Al6Re (Cmcm), antisite disorder, long-range order parameter 0.00, where 1 is ordered and 0 random by PBEsol (remark: the perfect host distorts too; the lattice partly rebuilt itself on relaxing; a cell changed shape, which a film might not allow; not fully relaxed) → typical nearest-neighbour Re–Re separation 3.13 angstrom, typical d_NN(Re→Al) 2.53 angstrom, typical nearest-neighbour Al–Al separation 2.64 angstrom